First-principles data

| formula | case | theory | remark | per-cell gain in infrared absorption intensity, given as that of one equally tall line [km/mol] |
|---|---|---|---|---|
| otherwise H-covered Si0.25Ge0.75(001)-2×1 | gain peak (mostly the symmetric B-H stretch of BH2 bonded to two Si) in the infrared difference spectrum (after less before, reacting groups only, field normal to the surface, 20 cm-1 line width) of the step B2H6(g) → BH3* + BH3(g) (at the two atoms of one dimer (bare Si and bare Si)), 2.5 nm² cell | r2SCAN+rVV10 | not checked against measurements; the product may have lower forms | 23 |